1. Zn4MnOS4 (Cm), for T = 600 K: r²SCAN lattice thermal conductivity κ_L in the a direction 5.2 W/(m K), κ_L,b 4.8 W/(m K), LTC along the c-axis 4.8 W/(m K)